Computed values

We ran r2SCAN+U on ZrMnO3 in R3c and found that its density ρ is 5.28 g/cc and its energy relative to competing phases is 28 meV/atom.

We ran r2SCAN on RuNbO4 in Cmmm and found that its area-weighted mean surface energy from the Wulff construction is 1.14 J/m2, its proportion of the equilibrium particle surface occupied by the dominant facet type is 27 %, its Wulff shape flatness is 1.29, its elongation of the equilibrium crystal shape is 1.01, its degree of sphericity of the equilibrium crystal habit is 0.92 and its ΔEf (5 nm particle) is -1.930 eV atom⁻¹.

When HgRbBr3 in C2/c is calculated with r2SCAN+rVV10, the density ρ is 5.03 g/cc, the energy relative to competing phases is 30 meV/atom and the E_coh per atom is 2.33 eV atom⁻¹.

We ran r2SCAN on WHfSi(10-11) in P-62m and found that its workfunction is 4.15 eV.